First-principles data

At the r2SCAN level, calcium magnesium zinc fluoride (CaMg$_{2}$ZnF$_{8}$) (Cmmm) shows an effective electron mass in the c direction of 0.56 mₑ, an electron mass parallel to the a-axis of 0.57 mₑ and an electron effective mass along [010] of 0.58 mₑ.